DFT results

crystal  symmetry  method  V/N [Å3/atom]
NaTi2N3  P-3m1  r2SCAN meta-GGA  10.6